Simulation summary

[HSE06 on r²SCAN+rVV10 geometries] t-ZrO2 (110) slab in vacuum (P42/nmc, 4 cation layers), indexed on a 3.6 × 3.6 × 5.2 Å cell, with 2 H2O taken up on each face per 26 Å² cell (remark: the same calculation in r2SCAN+rVV10 missed its lab check): surface energy γ (mean of both faces, relative to the crystal and free H2O at 0 K) = -0.12 J m⁻²
[RPBE//rev-vdW-DF2] Ru(0001) slab with a CH3 adsorbate layer, 1.02 nm² cell: average E_ads at 1.0 adsorbates/nm², negative for exothermic adsorption = -1.78 eV, average E_ads at 2.9 adsorbates/nm², negative for exothermic adsorption = -1.73 eV, average E_ads at 3.9 adsorbates/nm², negative for exothermic adsorption = -1.71 eV, average E_ads at 5.9 adsorbates/nm², negative for exothermic adsorption = -1.60 eV, average E_ads at 6.9 adsorbates/nm², negative for exothermic adsorption = -1.58 eV, average E_ads at 7.9 adsorbates/nm², negative for exothermic adsorption = -1.54 eV
[rev-vdW-DF2] Ti(NMe2)4 adsorbed on Ir(111), with a quarter layer of O in fcc hollows (2×2), coverage 0.98 per nm², intact (remark: not checked against measurements; partly dissociated, with a bond stretched by over 18%): adsorption energy, defined as E(adsorbate/surface) − E(surface) − E(free adsorbate) = -2.48 eV
[r²SCAN+rVV10] monoclinic polymorph of HfO2 (space group P21/c), clamped to the polar phase's (101) plane at -3% biaxial strain, in its own lowest orientation (remark: not checked against measurements; the monoclinic phase is strongly distorted): mean static k value at fixed strain = 23.7, static permittivity normal to the film (at fixed strain, with its long axis at about 45° to the film's normal, its twofold axis in the film's plane and the normal within its acute angle) = 19.2, orientationally averaged ε∞ = 4.57, smallest principal value of εr^S (static) = 15.5, intermediate principal value of the clamped static dielectric tensor = 20.3, greatest principal value of the static relative permittivity tensor at zero strain change = 35.4